Q: What does r2SCAN+rVV10 give for a free-standing HfO2 slab (parent phase: polar orthorhombic Pca21, orientation: (101), cation layers: 8) (polar axis ∥ c, surface O-to-Cl exchange (2 Cl per O) at a coverage of 1 exchanged O per 36 Å² on each face) (remark: not checked against measurements; it may have no barrier to the lower form; only metastable)?
A: The average bond length in cation layer 1 from the positive polar surface is 2.152 Å, the average bond length in cation layer 2 from the positive polar surface is 2.088 Å, the average bond length in cation layer 3 from the positive polar surface is 2.128 Å, the average bond length in cation layer 4 from the positive polar surface is 2.112 Å, the average bond length in cation layer 5 from the positive polar surface is 2.114 Å and the average bond length in cation layer 6 from the positive polar surface is 2.121 Å.